DFT results

With hybrid DFT (HSE06), we obtain for a C dopant on a Si site paired with a S dopant on an O site in α-quartz SiO2 (remark: C_Si–S_O can rearrange into a lower defect; the host may rearrange around C_Si–S_O(+2)) an E_b (energy cost of separating the pair) for C_Si (q = +1) + S_O (q = +1) -> (C_Si–S_O) (q = +2) of 1.84 eV.

Calculations on Mg2SCl2 [P-3m1] with r2SCAN+rVV10 yield an atomic volume of 20.3 Å³/atom.

Calculations on Cr on Ga's site in alpha-Ga4GeO8 [C2/m] (site 4i at 0.24 0 0.64) with r2SCAN with HSE06 band edges (remark: further charges may be stable) yield a number of unpaired electrons (q = +1) of 2 and a number of unpaired electrons (q = 0) of 3.

Calculations on ordered Mg0.5Hg0.25Cd0.25Se (101) [I-42m, No. 121] (a half layer of Se termination above Mg, Se and Cd, from the bulk band edges) with hybrid DFT (HSE06) yield an electron affinity χ of 4.54 eV.

Calculations on a Mg dopant on an Al site in VAlO4 [P-1, No. 2] (site 2i at 0.46 0.38 0.71) with r2SCAN with HSE06 band edges (remark: further charges may be stable) yield a ZPL energy for electron capture by the 0 charge state of 3.55 eV, an E_rel (e⁻ capture at q = 0) of 0.83 eV, a mean phonon energy ħω for electron capture at q = 0 of 79 meV, a lower limit on the Huang–Rhys factor for electron capture by a center of charge 0 of 10.5, a classical electron capture barrier ΔE_b (initial charge 0) of 2.24 eV and a free-to-bound emission peak (radiative electron capture, initial q = 0) of 2.73 eV.

Calculations on the (111) surface of Sr3Ir2C [C2/c] (ending in Sr over Sr) with DFT (r2SCAN) yield a γ_surf of 0.67 J m⁻².

Calculations on Ge on the Mg site in orthorhombic MgGeN2 with r2SCAN with HSE06 band edges (remark: further charges may be stable) yield a (2+/0) CTL above the VBM of 3.15 eV and a (2+/0) CTL below the CBM of 0.99 eV.

With DFT (r2SCAN), we obtain for Zn6Sm2Ge3 (10-10) [P-62m, No. 189] (a half layer of Zn2Ge termination above Zn) a directionally averaged tensile surface stress of 1.3 N/m.

Calculations on Ru2TbGe2 (101) [I4/mmm, No. 139] (Ge termination above Ru) with DFT (r2SCAN) yield a γ_surf of 1.98 J m⁻².

With r2SCAN+rVV10 with HSE06 band edges, we obtain for a N dopant on a S site in Bi2Se2S [Pnma, No. 62] (in the growth that favours it most) a formation energy (E_F = E_g/2) of 2.82 eV.

Calculations on AlGeP (10-11) [P3m1, No. 156] (Al termination above P, from the bulk band edges) with hybrid DFT (HSE06) yield an electron affinity χ of 4.51 eV.

With r2SCAN+rVV10, we obtain for Au2BaSiTe4 (001) [I222, No. 23] (AuTe2 termination above BaSi) a directionally averaged tensile surface stress of 0.8 N/m.

With DFT (r2SCAN), we obtain for ordered CuGaTe0.5S1.5 (11-1) [C2, No. 5] (Cu termination above 2 S, from the bulk band edges) an ionization potential (IP) of 5.18 eV.

With HSE06 on a learned potential's paths, we obtain for Mg vacancy hopping in V2MgO5 [Cmcm, No. 63] (ion charge: 2, path: the easiest) a migration energy of 0.96 eV.

With r2SCAN+rVV10, we obtain for BaCaPdAl [R3m] an on-site magnetic moment m_Ba of 0.11 Bohr magnetons, an on-site magnetic moment m_Ca of 0.03 Bohr magnetons, an on-site magnetic moment m_Pd of 0.06 Bohr magnetons and an on-site magnetic moment m_Al of 0.04 Bohr magnetons.

With r2SCAN+U, we obtain for VO (010) [Pmmn, No. 59] (VO termination above VO) a Δz of surface O (positive away from the slab center) of -0.01 Å and a Δz of surface V (positive away from the slab center) of -0.04 Å.

Calculations on Pt3Ni3Sc2 (112) [Pmmm, No. 47] (Pt3Ni3Sc2 termination above Pt3Ni3Sc2) with DFT (r2SCAN) yield a directionally averaged tensile surface stress of 2.1 N/m.

Calculations on Pt2YGe2 (100) [P4/nmm, No. 129] (Pt2YGe2 termination above Pt2YGe2) with DFT (r2SCAN) yield a Δz of surface Y (positive away from the slab center) of -0.34 Å.

Calculations on V on Sc's site in Sc(TeO3)F [Pnna] (site 4d at 0.07 0.25 0.25, in the growth that favours it most) with r2SCAN with HSE06 band edges yield a formation energy (E_F = E_g/2) of 0.94 eV.

With PBE0, we obtain for Al on Zr's site next to Ge on Zr's site in monoclinic ZrO2 [P21/c] a (0/-) CTL above the VBM of 1.42 eV and a (-/3-) CTL above the VBM of 4.22 eV.

With hybrid DFT (HSE06), we obtain for weberite-type TaLa3O7 (001) [Cmcm, No. 63] (La2O3 termination above 2 O, from the bulk band edges) an ionization potential (IP) of 4.88 eV.

With DFT (r2SCAN), we obtain for Co16Ta6Si7 (111) [Fm-3m, No. 225] (Co termination above 3 Co) a work function φ of 4.51 eV.

With DFT (r2SCAN), we obtain for Ga5Mn2 (100) [P4/mbm, No. 127] (a half layer of Ga termination above Ga and Mn) a γ_surf of 1.03 J m⁻².

With r2SCAN with HSE06 band edges, we obtain for N on O's site in SrZr(PO4)2 [P-1] (site 2i at 0.19 0.42 0.97) an emission FWHM at 300 K for electron capture in charge state 0 of 0.80 eV.